Simulation summary

* I2Br (No. 5), uniaxially strained by -1% along [100]: SOGGA electron effective mass m* 0.73 m_0
* RuInO4 (P21/c): r²SCAN near-Fermi-level density of states (DOS, window half-width ≈ 0.4 eV) 0.216 states/eV per atom, spin polarization around the Fermi energy 49.86 %, maximum atom-resolved spin moment 1.944 Bohr magnetons